Calculated properties

According to GGA-PBE, ordered Ba0.5Ca0.5ZrO3 [Amm2, no. 38] (remark: doubtful: it includes the strain energy of another functional's geometry) has an E − E(P4/mmm, form 1) of -23.05 meV/atom.